| compound | symmetry | case | functional | remark | result |
|---|---|---|---|---|---|
| a-InGaZnO (In:Ga:Zn = 4:1:1) | - | O atom (bonded to 4 In; 3.28 Å from the defect) at an O vacancy holding one H (charge +1; as H on metal; the missing O was bonded to 4 In; nearest metals In at 2.1 Å, In at 2.2 Å, In at 2.3 Å, In at 2.8 Å and In at 3.8 Å) | r²SCAN | not checked against measurements; a learned potential made the glass; without the cell's charged background, about 0.2 eV higher per unit of positive charge; with the core hole its sign may differ | O 1s BE shift (initial state only) vs. mean O BE of the defect-free film 0.28 eV; initial-state O 1s core-level binding energy shift relative to the same atom in the defect-free structure 0.22 eV |
| β-Si3N4(0001) surface with 6.0 OH and 6.0 NH groups per nm² | - | Cl atom (bonded to Zr; accepting 2 H bonds from O; one of 4 alike) of intact adsorbed ZrCl4, coverage 0.67 per nm² | r²SCAN+rVV10 | the surface is metastable, as it has a lower form; a bond of the surface opens | bond distance R(Cl–Zr) 2.53 angstrom; length of the shortest hydrogen bond accepted from O (H to acceptor) 2.13 angstrom; vertical distance above the highest heavy atom of the adsorbate-free surface 1.8 angstrom |
| hydrogenated amorphous silicon carbide (a-SiC:H, 42 at.% H, Si40C44H60 cell) | - | reaction Si-H + CH3OH → Si-OCH3 + H2 of one molecule with one Si-H bond, at one 1.5 Å bond picked for a low transition state and for a low product, with the attacked Si bonded to 1 H and 3 C, and the leaving H to 1 Si | PBE0-D3(BJ) on r²SCAN+rVV10 geometries | barely checked against measurements; the glass is a bond-switching model; probably about 0.2 eV too low, to judge by coupled cluster on molecules | barrier height ΔE‡ relative to the infinitely separated molecule and glass 1.44 eV; activation barrier ΔE‡ referenced to the molecule's most stable precursor state at the bond 1.63 eV |
| AlN | - | substitutional selenium impurity at the nitrogen site (SeN), charge 0, spin 1/2, about Cs symmetry, nucleus: Al with 4 N at 1.88 to 1.92 Å, 3.27 Å from the atom with the most spin | DD-PBE0 on HSE06 geometries | the isotropic part lacks core polarization | ²⁷Al Fermi contact coupling A_iso 45.6 MHz; ²⁷Al dipolar hyperfine coupling b (A∥ = a_iso + 2b) 1.40 MHz |
| Ge4SeS3 | P-1 | substitutional silicon impurity at the germanium site (SiGe), an ordered alloy, on the 2i site with 3 S neighbours at a mean 2.44 Å | HSE06 | a charge may not be stable | trap level Et − Ev (2+/+) 0.00 eV; trap depth Ec − Et (2+/+) 1.63 eV; trap level Et − Ev (+/0) 0.09 eV; trap depth Ec − Et (+/0) 1.54 eV |
| Sb-doped Zn2SnO4 (P4122), 6.25% Sb_Zn, 1.5×10²¹ cm⁻³ | - | periodic array of neutral dopants, site beside 4 O, at the undoped r2SCAN lattice, site symmetry 2, no spin-orbit coupling | TASK on r²SCAN geometries | not checked against measurements | εF − εc for the undoped host with a jellium background at matched electron concentration 1.301 eV |
| Ni2Si | Pnma | Mg impurity, rich limits set by the pure elements or spontaneous vacancies, ignoring other compounds | optB86b-vdW on r²SCAN geometries | not checked against measurements; the whole cell distorts, so it may depend on the cell's size; this route is in doubt | equilibrium Ea for interstitial diffusion from the ground-state site, Ni-rich 5.45 eV; equilibrium Ea for interstitial diffusion from the ground-state site, Si-rich 4.49 eV |
| clean InAs(110) surface | - | etch step COF2(g) → COF (on 1 As) + F (on 1 In) (COF2 breaking its C-F bond), 1.57 nm² cell | r²SCAN+rVV10 | the saddle covers only a later part of the step | F-C separation at the saddle point (bond broken in the reaction) 1.43 angstrom; lower bound on the imaginary-mode wavenumber of the transition state 29 cm-1 |
| non-crystalline SiO2 with free OH at an areal density of 1.4 nm⁻² | - | etch step (*O)Si(OH)3 + H2O(g) → *OH + Si(OH)4(g) (H2O breaking the last Si-O back bond; once the site has reacted with 2 H2O), at the Si that starts bonded to O at 1.62, O at 1.63, O at 1.63 and O at 1.64 Å, whose 1.64 Å bond breaks, 1.45 nm² cell | transition-state theory on RPBE//r²SCAN+rVV10 | r2SCAN+rVV10 missed its lab check on barriers; a higher saddle may lie on the way; one patch of a glass that a learned potential made; one site of one small amorphous model; the barrier may be largely the molecule's release from another site; the surface is metastable, as it has a lower form | log10 of the rate of passage through the TS in s⁻¹ per free site from the gas-phase reactant at 1 Torr and 250 °C -11.6; log10 of the rate of passage through the TS in s⁻¹ per free site from the gas-phase reactant at 1 Torr and 600 °C -6.3; log₁₀ of the surface reaction rate constant k (s⁻¹) from the adsorbed state at 25 °C -19.0; log₁₀ of the surface reaction rate constant k (s⁻¹) from the adsorbed state at 250 °C -5.1; log₁₀ of the surface reaction rate constant k (s⁻¹) from the adsorbed state at 600 °C 2.3 |
| fluorinated monoclinic HfO2(-111), with 18.3 F per nm² | - | O atom (bonded to C and Al, and to Hf of the surface) of intact adsorbed AlMe2(OiPr), coverage 0.76 per nm² | r²SCAN ΔSCF on r²SCAN+rVV10 geometries | not checked against measurements; the surface is metastable, as it has a lower form; a bond of the surface opens | chemical shift ΔEb of the O 1s photoelectron line, taking O attached to C and Al in gas-phase AlMe₂(OiPr) as zero 2.45 eV; initial-state part of the O 1s shift (relative to O bonded to C and Al in gaseous AlMe2(OiPr)) 3.70 eV; final-state (screening) part of the O 1s shift (relative to O bonded to C and Al in gaseous AlMe2(OiPr)) -1.25 eV |
| a-InGaZnO (In:Ga:Zn = 1:4:1) | - | O atom (neighbours Ga at 1.83 Å (which has 4 O), Ga at 1.88 Å (5 O), In at 2.14 Å (5 O)), defect-free, quenched sample 2, 1 eV broadening, energy scale calibrated to ZnO's measured peak | r²SCAN with half a core hole | such values missed their lab check; a learned potential made the glass | O K-edge absorption onset at a cross section of 0.25 Mb 532.40 eV; O K-edge XAS centroid (528–548 eV) 539.18 eV; O K-edge XANES peak energy (peak 1 of 5) 534.1 eV; O K-edge absorption peak energy (2nd of 5 peaks) 536.6 eV; O K-edge XAS peak energy E_peak (3rd of 5) 539.6 eV; energy of the 4th of 5 peaks in the oxygen K-edge X-ray absorption spectrum 542.8 eV |
| amorphous In-Zn mixed oxide with a molar In-to-Zn ratio of 2:1 | - | Zn atom (bonded to 4 O; 2.17 Å from the defect) at interstitial H (charge -1; as a hydroxyl; nearest metals Zn at 2.2 Å, In at 2.3 Å, In at 2.4 Å, In at 2.6 Å and Zn at 2.7 Å) | LAK on r²SCAN geometries | such values missed their lab check; a learned potential made the glass; it may ionize in a larger cell; metals trap two of the electrons, and in HSE06 such forms are almost never as stable as charge +1; includes a lasting rearrangement of the glass | C_Q(⁶⁷Zn) 26.6 MHz |